* trigonal potassium barium rhodium hydride KBa$_{2}$RhH$_{8}$ in P-3m1, No. 164: DFT (r2SCAN) average net Bader charge per K atom 0.81 e, average net Bader charge per Ba atom 1.49 e, average net Bader charge per Rh atom 0.08 e, average net Bader charge per H atom -0.48 e
* rhombohedral Li$_{7}$N$_{2}$H in R-3m, No. 166: DFT (r2SCAN) average net Bader charge per Li atom 0.85 e, average net Bader charge per N atom -2.51 e, average net Bader charge per H atom -0.93 e